Calculated properties

At the HSE06 level, CsRbCu2H4 (space group F-43m) shows an average volume per atom of 15.8 Å³ per atom.

At the r2SCAN+SOC level, CBr3F3Si (space group #12) (remark: doubtful) shows a harmonic average of the effective mass of holes over crystal directions of 2.394 m_e.

At the PBEsol level, Ga4Si2TeSe (space group #82) (under 2 GPa pressure) shows an average volume per atom of 23.8 Å³ per atom.

At the vdW-DF3-opt1 level, Ti4GaSn (space group #187) shows a formation energy from the elements of -0.38 eV per atom.

According to vdW-DF2, CH7N7O4 (space group #7) (-1% equibiaxial strain in (001)) has a calculated min. direct gap of 2.253 eV.

At the PET-OMAD-S (machine-learned potential) level, Cu3Mo13 (space group #38) (sheared by +2.25% between the [100] and [001] axes) shows a strain energy of 1.987 meV per atom and a τ of 1.911 GPa.

According to PBEsol, Au2CuSb (space group #123) (remark: without LO-TO splitting) has an ω_max(Γ) of 162 cm-1.

According to PBEsol, Mn2Ge (space group #194) (under biaxial strain of +2.25% in the (0001) plane, other dimensions fixed) has a near-Fermi-level density of states (DOS, window half-width ≈ 0.2 eV) of 0.935 states/eV per atom, a spin polarization near the Fermi level of -16.11 %, a max. atomic spin moment m_s of 2.382 μ_B, a magnetocrystalline anisotropy energy (positive for an easy axis) of 0.178 meV per atom, a magnetocrystalline anisotropy energy density (positive for an easy axis) of 2.250 MJ/m³ and a μ_orb of the most magnetic element of 0.034 μ_B.